First-principles data

## LuPt2Si2 in No. 139
r²SCAN results
free-carrier plasma frequency: 5.19 eV
Fermi velocity v_F (rms): 5.81 ×10⁵ m/s
electrical resistivity times electron MFP: 11.2 ×10⁻¹⁶ Ω m²
minimum unscreened plasma frequency: 4.83 eV
max. plasma freq.: 5.84 eV
electrical resistivity times electron mean free path (ρ·λ) for transport along the best axis: 9.16 ×10⁻¹⁶ Ω m²

## MgVPd2 in No. 123
r²SCAN results
free-carrier plasma frequency: 3.07 eV
Fermi velocity v_F (rms): 3.38 ×10⁵ m/s
electrical resistivity times electron MFP: 18.7 ×10⁻¹⁶ Ω m²
minimum unscreened plasma frequency: 2.62 eV
max. plasma freq.: 3.27 eV
electrical resistivity times electron mean free path (ρ·λ) for transport along the best axis: 16.5 ×10⁻¹⁶ Ω m²

## CaPtZn2 in No. 62
r²SCAN results
free-carrier plasma frequency: 3.68 eV
Fermi velocity v_F (rms): 4.77 ×10⁵ m/s
electrical resistivity times electron MFP: 18.8 ×10⁻¹⁶ Ω m²
minimum unscreened plasma frequency: 3.00 eV
max. plasma freq.: 4.52 eV
electrical resistivity times electron mean free path (ρ·λ) for transport along the best axis: 13.1 ×10⁻¹⁶ Ω m²

## Zr3Te in No. 123
r²SCAN results
free-carrier plasma frequency: 3.87 eV
Fermi velocity v_F (rms): 4.30 ×10⁵ m/s
electrical resistivity times electron MFP: 14.9 ×10⁻¹⁶ Ω m²
minimum unscreened plasma frequency: 3.43 eV
max. plasma freq.: 4.62 eV
electrical resistivity times electron mean free path (ρ·λ) for transport along the best axis: 11.6 ×10⁻¹⁶ Ω m²

## Fe11Co5 in No. 123
r²SCAN results
free-carrier plasma frequency: 6.14 eV
Fermi velocity v_F (rms): 6.55 ×10⁵ m/s
electrical resistivity times electron MFP: 10.8 ×10⁻¹⁶ Ω m²
minimum unscreened plasma frequency: 6.07 eV
max. plasma freq.: 6.27 eV
electrical resistivity times electron mean free path (ρ·λ) for transport along the best axis: 10.1 ×10⁻¹⁶ Ω m²

## ordered Ta0.8Nb0.2Rh in No. 123
r²SCAN results
free-carrier plasma frequency: 6.91 eV
Fermi velocity v_F (rms): 6.32 ×10⁵ m/s
electrical resistivity times electron MFP: 6.82 ×10⁻¹⁶ Ω m²
minimum unscreened plasma frequency: 6.62 eV
max. plasma freq.: 7.06 eV
electrical resistivity times electron mean free path (ρ·λ) for transport along the best axis: 6.28 ×10⁻¹⁶ Ω m²

## Pd2AgB in No. 160
r²SCAN results
free-carrier plasma frequency: 5.66 eV
Fermi velocity v_F (rms): 8.86 ×10⁵ m/s
electrical resistivity times electron MFP: 14.2 ×10⁻¹⁶ Ω m²
minimum unscreened plasma frequency: 5.11 eV
max. plasma freq.: 6.63 eV
electrical resistivity times electron mean free path (ρ·λ) for transport along the best axis: 12.0 ×10⁻¹⁶ Ω m²

## CrIrPt2 in No. 123
r²SCAN results
free-carrier plasma frequency: 6.30 eV
Fermi velocity v_F (rms): 4.55 ×10⁵ m/s
electrical resistivity times electron MFP: 6.25 ×10⁻¹⁶ Ω m²
minimum unscreened plasma frequency: 6.10 eV
max. plasma freq.: 6.68 eV
electrical resistivity times electron mean free path (ρ·λ) for transport along the best axis: 5.61 ×10⁻¹⁶ Ω m²